Computed values

Compound	Space group	Case	Method	Remark	Result
structurally rearranged OH-functionalized amorphous InGaZnO4 surface following OH-to-Br ligand exchange at 5.2 nm⁻²	-	1.16 nm² cell	r2SCAN+rVV10	a rebuilt layer, which a real surface needn't reach; from a provisional projection; one patch of a glass that a learned potential made	mean ICOHP of the intact back bonds to O before the modification (surface Zn bonded to 1 Br of the added atoms) -1.68 eV; mean ICOHP of the intact back bonds to O after the modification (surface Zn bonded to 1 Br of the added atoms) -1.91 eV
*AlF2 → *AlF + *F over Ru(0001)	-	-	RPBE//rev-vdW-DF2	this method puts whole depositions too far uphill	reaction energy (each species adsorbed separately) 0.84 eV
isolated neutral Nb–Bi atom pair	-	lowest electronic state found, spin-unrestricted	scalar-relativistic r2SCAN	spin-contaminated, so the true ground state's may differ	net number of unpaired spins (0.5 Å apart) 2; net number of unpaired spins (2.4 Å apart) 2
T-phase (P42/nmc) HfO2 (101) film with 6 layers of metal ions and vacuum on both sides	-	indexed on a 3.6 × 3.6 × 5.2 Å cell, bare, doped with 1 Al for Hf and 1 interstitial H per 45 Å² cell, dopants in the middle layers	one-shot HSE06 on r2SCAN+rVV10 orbitals and geometries	not checked against measurements; the doped film is only metastable	solution energy (taking up corundum and H2O and giving off monoclinic HfO2) 1.137 eV per Al
hydrogen interstitial defect in a-Ga-Zn-O, Ga/Zn = 5/1	-	mean over samples, Fermi level at the conduction band minimum, against ½H2	DD-PBE0	a learned potential made the glass; the activation energy is too high, to judge by measurements	lowest formation energy plus long-range migration barrier (charge +1) 1.61 eV
formation of N(CH3)2* and SiI2* from SiI2N(CH3)2* on (10-11)-oriented hexagonal MoSi2 with a terminating Si layer	-	-	optB88-vdW//rev-vdW-DF2	the same calculation in rev-vdW-DF2 missed its lab check; the barrier may be too low, as DFT didn't follow the whole path	activation barrier from the adsorbed reactant 0.34 eV
a (100) superlattice of rutile TiO2 and GeO2	-	3 and 1 cation planes in turn, stress-free, space group P2/m, the ideal rutile cell's axes, single domain at 0 K and fixed strain	r2SCAN+rVV10 with PBEsol's Born charges and ε∞	this method missed its lab check; undoped rutile TiO2 comes out much too soft	permittivity between fields of ±1 MV/cm (normal to the layers) 49.9; polarization induced by 1 MV/cm (normal to the layers) 4.33 μC/cm²; energy density stored at 1 MV/cm (normal to the layers) 2.15 J/cm³
clean Ge(111)-2×2 with adatoms	-	reaction BH3(g) → BH2* + H* (dissociative adsorption; BH2 goes to the Ge rest atom and H to the Ge adatom) at an adatom and the nearest rest atom (bare Ge and bare Ge), 1.66 nm² cell	HSE06-D3(BJ)//r2SCAN+rVV10	not checked against measurements; other bonds change too	reaction energy (from the separated reactants to the product) -0.74 eV
perovskite-phase SrTiO3 with Ba occupying 7 of the Sr sites in 8 formula units	-	one quasi-random cell, stress-free, space group R3m, pseudocubic axes a ≤ b ≤ c, single domain at 0 K and fixed strain	r2SCAN+rVV10 with PBEsol's Born charges and ε∞	this method missed its lab check; the field probably drives it into or near another form; the cell is polar, so this may be a frozen ferroelectric's response; omits the quantum motion that keeps real SrTiO3 non-polar	permittivity between fields of ±1 MV/cm (along c) 70.5; polarization induced by 1 MV/cm (along c, in the stiffer sense) 4.24 μC/cm²; energy density stored at 1 MV/cm (along c, in the stiffer sense) 2.01 J/cm³; polarization induced by 1 MV/cm (along c, in the softer sense) 8.06 μC/cm²; energy density stored at 1 MV/cm (along c, in the softer sense) 4.86 J/cm³
decomposition of adsorbed Al(CH3CH(CH2)CH3)2F to adsorbed Al(CH3CH(CH2)CH3)2 and adsorbed F on NiAl(110) terminated by both Al and Ni	-	-	harmonic transition-state theory on RPBE//rev-vdW-DF2	no saddle was found on the path	log10 of the forward rate constant in s⁻¹ (200 °C) 9.3; log10 of the forward rate constant in s⁻¹ (300 °C) 10.3; log10 of the forward rate constant in s⁻¹ (400 °C) 11.0; log10 of the reaction probability per collision from the gas (300 °C) -7.2
Magnéli phase Ti5O9	-	-	r2SCAN+rVV10//rev-vdW-DF2	open d shells are described poorly without a U; a lower electronic state may exist; only collinear orders in a small cell were searched	net magnetic moment per formula unit 1.99 μB; largest atomic moment 0.40 μB
single Zn adatom on bare α-quartz SiO2(0001), closed by siloxane bridges	-	-	transition-state theory on PBEsol	the same calculation in r2SCAN+rVV10 missed its lab check on barriers; the prefactor is assumed, and may be tenfold off; only a scale, as the barrier is under 3 kT	rate per path of hopping in the second easiest direction (25 °C) 5.1e+12 s⁻¹; rate per path of hopping in the second easiest direction (100 °C) 6.7e+12 s⁻¹; rate per path of hopping in the second easiest direction (250 °C) 9.8e+12 s⁻¹; rate per path of hopping in the second easiest direction (400 °C) 1.3e+13 s⁻¹
gas-phase reaction SiMe3(NEt2) → SiMe3(NHEt) + C2H4	-	-	r2SCAN-D4//PBE0-D3(BJ)	not checked against measurements	activation enthalpy at 298 K (one step) 267.4 kJ/mol
bare (0001) surface of α-Al2O3	-	O atom (in C2H3O2; bonded to C; accepting an H bond from O) of reacted acetic acid (split into C2H3O2 (on Al) and H (on O)), coverage 0.73 per nm²	r2SCAN on r2SCAN+rVV10 geometries	other products may be lower	Bader charge of O (ground state) -1.23 e; Bader charge of O (with the core hole, counting its charge) -0.70 e; adsorbate's gain of Bader electrons with the core hole (which overstates the charge transfer) 0.13
amorphous In-Zn oxide (In:Zn = 1:5)	-	Zn atom (neighbours O at 1.96, 2.02, 2.07 and 2.29 Å; H at 1.72 Å; nearest metal Zn at 2.75 Å; 1.72 Å from the defect) at an O vacancy holding two H (charge +1; as two H on metals; the missing O was bonded to 4 Zn; nearest metals Zn at 1.8 Å, Zn at 1.9 Å, Zn at 2.3 Å, Zn at 2.4 Å and Zn at 3.1 Å)	LAK on r2SCAN geometries	a learned potential made the glass; the structure isn't a minimum in HSE06; the isotropic part lacks core polarization; this form is never the stable one in HSE06	isotropic ⁶⁷Zn hyperfine coupling -36.6 MHz; principal ⁶⁷Zn hyperfine value (smallest in size) -25.2 MHz; principal ⁶⁷Zn hyperfine value (middle in size) -32.0 MHz; principal ⁶⁷Zn hyperfine value (largest in size) -52.7 MHz
one hydrogen atom introduced into the amorphous Ru50Ta50 structure	-	mean over cells, no tunneling	RPBE + harmonic transition-state theory on rescaled r2SCAN geometries and vibrations	the same calculation in r2SCAN missed its lab check on diffusion barriers; for H in metallic glasses such barriers are mostly above the measured ones; a learned potential made the glass; may be off by several orders of magnitude	log10 of the diffusivity in m²/s (25 °C) -15.2; log10 of the diffusivity in m²/s (100 °C) -13.4; log10 of the diffusivity in m²/s (400 °C) -10.3
missing oxygen atom in amorphous In-Zn oxide with an In-to-Zn atomic ratio of 1:3	-	153-atom sample no. 4, Fermi level at the conduction band minimum, against ½O2	HSE06 (relaxed in HSE06)	a learned potential made the glass; not checked against measurements	formation energy at the most stable site (charge +2) 2.19 eV; formation energy at the most stable site (charge 0) 2.56 eV
gas-phase dissociative electron attachment e⁻ + BHMe → BH⁻ + CH3	-	-	CCSD(T)//ωB97X-D3(BJ)	not checked against measurements	thermochemical threshold energy at 0 K 3.32 eV
the reaction Al(CH3)3I* + ScI2* → Al(CH3)2I* + Sc(CH3)I2* on Al/Sc-terminated Al3Sc(111)	-	-	optB88-vdW//rev-vdW-DF2	this method puts whole depositions too far uphill; an adsorbate has partly split	reaction energy (each species adsorbed separately) -0.55 eV
HfF4 bulk	C2/c	etch reaction HfF4(s) + 4 HCOOH(g) → Hf(HCOO)4(g) + 4 HF(g)	HSE06-D3(BJ)//r2SCAN+rVV10	only r2SCAN+rVV10 has a lab check's verdict	overall reaction energy per atom removed 3.12 eV
Ge in place of one Si atom 1.9 Å below the Si-terminated TaSi2(10-12) surface	-	-	rev-vdW-DF2	-	height of Ge above the clean surface's top atoms -1.88 Å; displacement of Ge from the lattice site 0.03 Å; distance from Ge to the nearest Si 2.54 Å; distance from Ge to the nearest Ta 2.59 Å; Bader charge of Ge -0.52 e; largest displacement of a host atom 0.12 Å
H-covered GaN(0001) with a 2×2 N-adatom reconstruction	-	reaction Ga(CH3)3(g) + H* → Ga(CH3)2* + CH4(g) (exchange with a surface group; the molecule's C atom bonds to the surface group's H atom, and the rest of the molecule stays on the surface) at a surface N adatom, 1.05 nm² cell	transition-state theory on RPBE//r2SCAN+rVV10	not checked against measurements; a lower path may exist	log10 of the rate of crossing the barrier in s⁻¹ (from the gas at 1 Torr, per free site, 700 °C) -6.8; log10 of the rate of crossing the barrier in s⁻¹ (from the gas at 1 Torr, per free site, 900 °C) -5.5; log10 of the rate of crossing the barrier in s⁻¹ (from the gas at 1 Torr, per free site, 1100 °C) -4.5
4H-SiC	-	substitutional Ta on the Si site (Ta_Si), 4H polytype, quasi-cubic (k) Si site, charge +1	HSE	from a small supercell, whose images affect the defect strongly	on-site force constant of Ta (softest direction) 30.1 eV/Å²; on-site force constant of Ta (intermediate direction) 36.3 eV/Å²; on-site force constant of Ta (stiffest direction) 36.3 eV/Å²
amorphous indium gallium zinc oxide with an atomic ratio of In:Ga:Zn = 1:1:2	-	In atom (neighbours O at 2.03, 2.05, 2.06, 2.17 and 2.37 Å; nearest metal Zn at 3.23 Å; 3.92 Å from the defect) at an O vacancy (charge +1; the missing O was bonded to 1 In, 1 Ga and 2 Zn; nearest metals Zn at 2.2 Å, Ga at 2.3 Å, In at 2.5 Å, Zn at 2.7 Å and Zn at 2.9 Å)	LAK on r2SCAN geometries	a learned potential made the glass; this form is never the stable one in HSE06	net s spin on the atom (in its PAW sphere) 0.002 electrons; net p spin on the atom (in its PAW sphere) -0.001 electrons; net d spin on the atom (in its PAW sphere) 0.001 electrons